cadmium metagermanate (No. 148), at the lattice parameters of ZnGeO3
functional: DD-RSH-CAM
calculated band-gap energy: 5.92 eV

Y3Sc2InN6 (C2/m), +2.4% uniaxial strain along [010]
functional: r2SCAN meta-GGA
remark: without LO-TO splitting
maximum zone-center phonon frequency (no LO-TO splitting): 610 cm-1

Sr4SeTe2S (No. 65)
functional: r²SCAN+rVV10
average volume per atom: 33.1 Å3/atom

RbKSb2F8 (C2)
functional: PET-MAD-S 1.6 (machine-learned potential)
compression modulus: 21 GPa